Crystal & Space group & Theory & Result \\
\hline
ZnAl2SnN4 & Pm & HSE06 hybrid DFT & ΔE_f -0.66 eV/atom \\
CaPt2ZnGa & P4/nmm & PET-OMat-S (machine-learned potential) & lowest zone-center optical phonon frequency (negative if imaginary) 43.81 cm⁻¹ \\